## Ga2Al3PAs4 (Imm2)
DFT (LDA) results
remark: doubtful: it includes the strain energy of another functional's geometry
formation energy from the elements: -0.44 eV/atom

## BiAuCa (F-43m)
DFT (r2SCAN) results
formation energy from the elements: -0.81 eV/atom

## YAgSSe (P21)
DFT (LDA) results
remark: doubtful: it includes the strain energy of another functional's geometry
formation energy from the elements: -1.32 eV/atom

## Nb2TiSi5Ge (C2)
optB88-vdW results
remark: doubtful: it includes the strain energy of another functional's geometry
formation energy from the elements: -0.37 eV/atom

## CaCsAt3 (Cmcm)
PET-MAD-S 1.6 (machine-learned potential) results
formation energy from the elements: -1.68 eV/atom

## MnC4N6 (P4_2/mnm)
DFT-PBEsol results
remark: not the ground state
formation energy from the elements: 0.28 eV/atom

## Au5La4Ca (P4/mmm)
PET-OMAD-S (machine-learned potential) results
formation energy from the elements: -0.83 eV/atom

## ScYAs (P4/nmm)
PET-MAD-S 1.6 (machine-learned potential) results
formation energy from the elements: -1.17 eV/atom

## ordered Ta0.5Nb2.5W (I4/mmm)
PET-MAD-S 1.6 (machine-learned potential) results
formation energy from the elements: -0.02 eV/atom

## Ru2YGeSi (I4mm)
DFT-PBEsol results
formation energy from the elements: -0.81 eV/atom

## WIr3O8 (Immm)
DFT (r2SCAN) results
formation energy from the elements: -1.25 eV/atom

## ZnRh2Ta (I4/mmm)
hybrid DFT (HSE06) results
remark: doubtful: it includes the strain energy of another functional's geometry
formation energy from the elements: -0.79 eV/atom

## ordered AgInSe0.5Te1.5 (C2)
PET-OMAD-S+D3(BJ) (machine-learned potential) results
formation energy from the elements: -0.14 eV/atom

## GeSeTe (P3m1), sheet, 1 layer
MACE-MPA-0 (machine-learned potential) results
remark: doubtful: it includes the strain energy of another functional's geometry
formation energy from the elements: -0.04 eV/atom

## ordered Sn0.25Ge0.5Si0.25C (I-4)
PET-OMat-S (machine-learned potential) results
formation energy from the elements: 0.35 eV/atom

## Ni3Pt2Co2 (R-3m)
SevenNet-0 (machine-learned potential) results
formation energy from the elements: 0.07 eV/atom

## Sb6S4Te5 (Cm), two-dimensional crystal, 1-layer
rVV10 results
formation energy from the elements: -0.12 eV/atom

## Rb2CdNiF6 (Fm-3m)
AM05 results
remark: not the ground state; doubtful: it includes the strain energy of another functional's geometry
formation energy from the elements: -2.22 eV/atom

## PdPtZr2 (Pmn2_1)
DFT-PBEsol results
formation energy from the elements: -0.89 eV/atom

## Sn2Sc6N (Fm-3m)
r²SCAN+D3(BJ)-ATM results
formation energy from the elements: -0.96 eV/atom

## Cd2ZnBeSeTe3 (Cm)
PET-OMAD-S (machine-learned potential) results
formation energy from the elements: -0.39 eV/atom

## ordered ScHf0.5Zr0.5Rh6 (I4/mmm)
DFT (r2SCAN) results
formation energy from the elements: -0.71 eV/atom

## HgNa2F4 (C2/m)
DFT-PBEsol results
formation energy from the elements: -2.15 eV/atom

## ordered Mg0.25Zn0.75Te (P3m1)
r²SCAN+rVV10 results
remark: doubtful: it includes the strain energy of another functional's geometry
formation energy from the elements: -0.63 eV/atom

## Rb2PtC6N6 (P-31m)
DFT (LDA) results
remark: doubtful: it includes the strain energy of another functional's geometry
formation energy from the elements: 0.06 eV/atom

## Al2SiS (I-42d)
DFT (LDA) results
formation energy from the elements: -0.40 eV/atom

## Sn2GaCr12 (I4/m)
MACE-MPA-0 (machine-learned potential) results
formation energy from the elements: 0.18 eV/atom

## Al7Ag5 (Cmmm)
SevenNet-0 (machine-learned potential) results
formation energy from the elements: -0.06 eV/atom

## AuCs2P (Cmcm)
DFT-PBEsol results
formation energy from the elements: -0.47 eV/atom

## Hf3ZrO8 (Pm)
DFT-PBEsol results
formation energy from the elements: -3.57 eV/atom

## V2ScB6 (P6/mmm)
r²SCAN+D3(BJ)-ATM results
formation energy from the elements: -0.84 eV/atom

## TiLiRb2Cl6 (P-3m1)
MACE-MPA-0 (machine-learned potential) results
formation energy from the elements: -1.95 eV/atom